Calculated properties

CH3CH2CH2(ads) on Al-terminated CuAl2(001), θ phase; RPBE//rev-vdW-DF2 (remark: the same calculation in rev-vdW-DF2 missed its lab check); energy of formation from CH4(g) and H2(g) 2.14 eV
O-site F in amorphous In-Zn mixed oxide ([In]:[Zn] = 1:5), at an O site originally bonded to Zn at 1.98 Å, Zn at 2.01 Å, In at 2.16 Å, In at 2.23 Å, Fermi level at the conduction band minimum, against ½F2 and ½O2; r2SCAN (remark: a learned potential made the glass; not checked against measurements; one site in one model); defect formation energy E^f[X^q] for q = +1 -1.20 eV
AlI2 adsorbed on Al/Ni-terminated NiAl(110); RPBE//rev-vdW-DF2 (remark: the same calculation in rev-vdW-DF2 missed its lab check; some starts fell apart, so it may be short-lived); energy of formation from Al(s), HI(g) and H2(g) -2.68 eV
OH adsorbed on the (010) surface of NiSi with mixed Ni/Si termination (lattice parameters b < a < c); optB88-vdW//rev-vdW-DF2 (remark: the same calculation in rev-vdW-DF2 missed its lab check); energy of formation from H2O(g) and H2(g) -1.25 eV
Al(C2H5)3Cl on Al-terminated Al3Ti(110); RPBE//rev-vdW-DF2 (remark: the same calculation in rev-vdW-DF2 missed its lab check); E_form using solid Al and CH4, HCl and H2 gases as references 3.78 eV
molecular O2 at an interstitial site in a-InGaZnO4, at a site beside a void where it rests at charge 0 as a triplet O2 molecule, with O bonded to no metal, and O bonded to no metal, Fermi level at the conduction band minimum, against O2 gas; HSE06 (remark: a learned potential made the glass; not checked against measurements, and a related check on crystals missed; without dispersion; one site in one model); defect formation energy E^f[X^q] for q = 0 1.14 eV; defect formation energy E^f[X^q] for q = -1 0.08 eV; defect formation energy E^f[X^q] for q = -2 -0.06 eV
SiHBr adsorbed on Si-terminated tetragonal MoSi2(112); RPBE//rev-vdW-DF2 (remark: the same calculation in rev-vdW-DF2 missed its lab check); formation energy E_f with respect to gaseous SiH4, HBr and H2 -0.94 eV
Ti(N(CH3)2)Cp adsorbed on N/Ti-terminated TiN(100); optB88-vdW//rev-vdW-DF2 (remark: the same calculation in rev-vdW-DF2 missed its lab check); E_form using solid Ti and CH4, NH3 and H2 gases as references 4.61 eV
Ru(C2H5)(CO)2 adsorbed on Ru(10-11); RPBE//rev-vdW-DF2 (remark: the same calculation in rev-vdW-DF2 missed its lab check; some starts fell apart, so it may be short-lived); E_form using solid Ru and CH4, H2O and H2 gases as references 4.57 eV
SiHOC(CH3)(CHC(CH3)(O)) on the Si-terminated CoSi2(111) surface; RPBE//rev-vdW-DF2 (remark: the same calculation in rev-vdW-DF2 missed its lab check); ΔE_form (ref. CH4(g), H2O(g), SiH4(g), H2(g)) 5.88 eV
CHCHCHCCCHO on the (211) surface of iridium; r²SCAN+rVV10//rev-vdW-DF2 (remark: the same calculation in rev-vdW-DF2 missed its lab check); formation energy E_f with respect to gaseous CH4, H2O and H2 6.26 eV
SiBr adsorbed on Mo(110) precovered with 14.3 Si per nm², 1.12 nm² cell; r²SCAN+rVV10//rev-vdW-DF2 (remark: the same calculation in rev-vdW-DF2 missed its lab check on clean surfaces); formation energy E_f with respect to gaseous SiH4, HBr and H2 -1.34 eV; coverage-induced change in adsorption energy from the clean surface (positive if weaker) 1.31 eV
Zn_Al near the a-Al2O3/a-InGaZnO4 interface, 1.6 Å into the amorphous Al2O3 from interface 1, at a site bonded to 4 O, Fermi level at the VBM of amorphous InGaZnO4, against hcp Zn and fcc Al; HSE06 (remark: one site in one model; not converged with the cell's size; a hybrid's energy for a metal is a doubtful reference; not checked against measurements); E^f (q = -1) 6.02 eV
titanium diboride (No. 191), point defect V(Ti)^{0}; optB86b-vdW on r²SCAN geometries (remark: not checked against measurements; may not be converged with the cell's size); E_f (bulk Ti reference) 5.27 eV
CH3N(CH3)CH2CHN(C)CH3* on Al/Co-terminated CoAl(110); r²SCAN+rVV10//rev-vdW-DF2 (remark: the same calculation in rev-vdW-DF2 missed its lab check; the slab's lower magnetic state isn't used); formation energy E_f with respect to gaseous CH4, NH3 and H2 6.07 eV
CHOH on Si-terminated Mo5Si3(110); optB88-vdW//rev-vdW-DF2 (remark: the same calculation in rev-vdW-DF2 missed its lab check); formation energy E_f with respect to gaseous CH4, H2O and H2 1.39 eV
SiH3SiH* on ScSi(010) (Sc/Si termination, cell with c < a < b); r²SCAN+rVV10//rev-vdW-DF2 (remark: the same calculation in rev-vdW-DF2 missed its lab check); energy of formation from SiH4(g) and H2(g) -1.47 eV
adsorbed cyclo[CCCCHCH] on the Al-terminated RuAl(100) surface; r²SCAN+rVV10//rev-vdW-DF2 (remark: the same calculation in rev-vdW-DF2 missed its lab check); energy of formation from CH4(g) and H2(g) 8.09 eV
interstitial H near the interface of pseudomorphic Al0.25Ga0.75N on GaN(0001), 0.1 Å into the Al0.25Ga0.75N from interface 2, the N face, (000-1), of GaN against Al0.25Ga0.75N, bonded to 1 Ga + 1 N at charge +1, bonded to 1 Al + 2 Ga at charge -1, Fermi level at the VBM of GaN, against H2 molecules; HISS (remark: one site in one model; its depth differs with its charge; not checked against measurements); E^f (q = +1) -1.08 eV
SiI2CH2CHCH2 adsorbed on Si-terminated IrSi(011) (axes b < a < c); RPBE//rev-vdW-DF2 (remark: the same calculation in rev-vdW-DF2 missed its lab check; some starts fell apart, so it may be short-lived); ΔE_form (ref. CH4(g), SiH4(g), HI(g), H2(g)) 0.93 eV
HCOO adsorbed on Rh(211); r²SCAN+rVV10//rev-vdW-DF2 (remark: the same calculation in rev-vdW-DF2 missed its lab check; the slab's lower magnetic state isn't used); formation energy E_f with respect to gaseous H2O, CH4 and H2 0.77 eV
Mo/N-terminated β-Mo2N(001) with adsorbed Mo(NH2)(CO)4; r²SCAN+rVV10//rev-vdW-DF2 (remark: the same calculation in rev-vdW-DF2 missed its lab check); formation energy with Mo(s), CH4(g), H2O(g), NH3(g) and H2(g) as reference species 4.34 eV
Ta(N(CH3)2)2 adsorbed on N-terminated ε-TaN(10-11); rev-vdW-DF2 (remark: this method missed its lab check); E_form using solid Ta and CH4, NH3 and H2 gases as references 1.15 eV
SiF3* on Si-terminated PtSi(011) (setting with b < a < c); rev-vdW-DF2 (remark: this method missed its lab check); formation energy E_f with respect to gaseous HF, SiH4 and H2 -4.67 eV